Simulation summary

Co2Hf7As2 (Imm2, no. 44)
functional: DFT-r2SCAN
worst-axis ρ0λ: 89.0 ×10⁻¹⁶ Ω m²